DFT results

LiCd [R-3m] | DFT (PBEsol) | N(E) within ~0.2 eV of E_F: 0.358 states/eV per atom